Formula & Space group & Case & Theory & Remark & Result \\
\hline
CdHfO$_3$ & R$\bar{3}$ & - & DFT (r2SCAN) & - & photon energy at which the absorption coefficient reaches 10 μm⁻¹ 4.606 eV; spectral reflectance at 589 nm 12.48 %; optical constant n at 589 nm 2.093; imaginary refractive index (589 nm) 0.000; optical constant n at 193 nm 2.791; imaginary refractive index (193 nm) 0.912 \\
ZnAlSbTe & R3m & (11-20) surface, 8.7 Å film & LAK & - & electron affinity χ 3.6 eV \\
La$_3$SeO$_3$ & R$\bar{3}$ & $\mathrm{N_{O}}$, dopant: N, 16.7% & mBJ & - & total magnetic moment per cell 1 Bohr magnetons; largest on-site spin moment 0.011 Bohr magnetons \\
Nb2Ru3Al & P4/mmm & - & optB86b-vdW & - & electronic density of states near the Fermi level (within about 0.2 eV) 0.884 states/eV per atom \\
Ge$_4$P$_7$N & R3 & - & PBEsol+D3(BJ) & doubtful: it includes the strain energy of another functional's geometry & alloy formation enthalpy from the Pa$\bar{3}$ parent compounds GeN$_2$ and GeP$_2$ 85.95 meV per atom \\
MgZr$_5$ScSn & Amm2 & - & PET-OMat-S (machine-learned potential) & - & aggregate shear-wave velocity V$_S$ 2.522 km/s; θ$_D$ from the mean sound velocity 297.1 K \\
CaRhBi$_2$ & P4/nmm & - & DFT (r2SCAN) & - & a-axis lattice constant 4.556 Å; c-axis length 9.897 Å; density 9.068 g/cm³; average nearest-neighbor distance 2.990 Å; smallest interatomic separation 2.725 Å \\
Sr$_2$AuZn$_5$ & P2$_1$/m & $\mathrm{Pt_{Au}}$, substituted fraction x = 1/4 & BEEF-vdW & - & electronic density of states near the Fermi level (within about 0.4 eV) 0.508 states/eV per atom \\
MnNbRh6 & P4/mmm, #123 & Hf_Nb, site fraction 1/4 & DFT (r2SCAN) & - & electronic density of states near the Fermi level (within about 0.4 eV) 0.908 states/eV per atom; spin polarization around the Fermi energy 13.73 %; total magnetic moment per cell 14.8 Bohr magnetons; largest on-site spin moment 3.948 Bohr magnetons \\
Ga$_2$Al$_3$O$_8$ & C2/m & - & r2SCAN+D3(BJ) & - & volume 10 Å³/atom \\
Mg2ZrPt3 & P4/mmm & Sc substituting for Zr, 1 in 4 & DFT (r2SCAN) & - & electronic density of states near the Fermi level (within about 0.4 eV) 0.449 states/eV per atom \\
Cd$_3$Zn$_2$Te$_5$ & Cm & (010) face, 8.9 Å thick film & BEEF-vdW & doubtful: it includes the strain energy of another functional's geometry & surface energy 0.2 J/m^2 \\
SrRu2IrGa4 & R-3m & neutral Ga vacancy (4-fold site), 32-atom cell & r2SCAN+SOC & - & electronic density of states near the Fermi level (within about 0.4 eV) 0.546 states/eV per atom \\
IrAgBi$_2$O$_8$ & P2/m & $\mathrm{Se_{Bi}}$, substituted fraction x = 1/4 & DFT (PBEsol) & - & electronic density of states near the Fermi level (within about 0.4 eV) 0.480 states/eV per atom \\
Ba2Sr2Pd & P4/mmm & neutral N interstitial, 30-atom cell & DFT (r2SCAN) & - & maximum host-atom displacement 0.557 Å \\
Ag2AlGaTe4 & I-4 & - & PET-OMat-S (machine-learned potential) & - & volume 32 Å³/atom \\